compound	space group	functional	remark	energy of mixing ΔE_mix (reference states: HfTiSi2O8 and HfTiGe2O8, both in space group I-4m2) [meV atom⁻¹]
HfTiSiGeO8	I-4m2, tetragonal	PBE+U	doubtful: it includes the strain energy of another functional's geometry	-1.186